DFT results

With rev-vdW-DF2, we obtain for an isolated sheet of BP (space group P6₃/mmc) (number of layers: 2) an E_vac − E_VBM of 5.37 eV.
With r2SCAN+D3(BJ), we obtain for an isolated sheet of ordered SnSe₀.₅S₁.₅ (space group P3̄m1) (number of layers: 2) an E_vac − E_VBM of 6.77 eV.
With PBE+D3(BJ), we obtain for BiSb(112̄0) (space group R3m) (11.0 Å thin film) an E_vac − E_VBM of 4.31 eV.
Calculations on ordered Sn₀.₂₅Si₀.₇₅(101̄0) (space group P3̄m1) (d_slab = 14.0 Å, hydrogen termination) with DFT (PBE) yield an E_vac − E_VBM of 4.18 eV.
Calculations on an isolated sheet of BiSb₅Se₃Te₆ (space group Cm) (1-layer slab) with DFT (LDA) yield an E_vac − E_VBM of 5.05 eV.
Calculations on the (010) surface of Ba3P4 (space group Fdd2) (13.8 Å film) with DFT (r2SCAN) yield an E_vac − E_VBM of 2.85 eV.
Calculations on ordered Sc₀.₈In₀.₂N(1 1 0) (space group I4/mmm) (9.0 Å thin film) with DFT (PBEsol) yield an E_vac − E_VBM of 3.87 eV.
With DFT (PBEsol), we obtain for ordered Sn₀.₅Si₀.₅C(112̄0) (space group R3m) (10.0 Å thin film) an E_vac − E_VBM of 5.06 eV.
Calculations on anatase TiO₂(1 1 0) (space group I4₁/amd) (6.7 Å thin film) with DFT (PBE) yield an E_vac − E_VBM of 6.54 eV. Experiment gives TiO2 (anatase, I41/amd) an ionisation energy of 7.3 eV (valence band maximum relative to vacuum).
With revPBE, we obtain for tetragonal HfO₂(1 0 0) (8.9 Å thin film) an E_vac − E_VBM of 4.80 eV.
With r2SCAN+D3(BJ), we obtain for a sheet of alpha-PtO2 (space group P-3m1) (3 layers) an E_vac − E_VBM of 7.26 eV.
With HSE06@PBE, we obtain for an isolated sheet of 10H-PbI₂ (number of layers: 2) an E_vac − E_VBM of 6.76 eV.
Calculations on the (001) surface of SrCaGe (space group Pnma) (13.8 Å film) with DFT (PBE) yield an E_vac − E_VBM of 2.54 eV.
Calculations on an isolated sheet of 1T-PtSe₂ (1-layer slab) with MS2 yield an E_vac − E_VBM of 5.80 eV.
With DFT (LDA), we obtain for an isolated sheet of AlBN₂ an E_vac − E_VBM of 5.49 eV.
With PBE0@PBE, we obtain for monoclinic ZrO₂(0 1 0) (5.2 Å thin film) an E_vac − E_VBM of 5.45 eV.